First-principles data

- beta-Si3N4, silicon–nitrogen divacancy (VSi–VN), charge 0, spin 1/2, on the N site with 3 Si at a mean 1.73 Å, about Cs symmetry, nucleus: N with 2 Si at 1.71 Å, with the most spin: DD-PBE0 on HSE06 geometries ¹⁴N isotropic hyperfine coupling constant 39.0 MHz, ¹⁴N dipolar HFCC A_dip (A∥ = A_iso + 2A_dip) 36.0 MHz, CQ(¹⁴N) 4.44 MHz, Voronoi spin population of the atom 0.761 electrons